DFT results

LiPdGa2 in Fm-3m, No. 225 / r2SCAN / Fermi-level density of states: 0.20 per eV per atom
MgFe2Al9 in P6/mmm, No. 191 / r2SCAN / Fermi-level density of states: 0.31 per eV per atom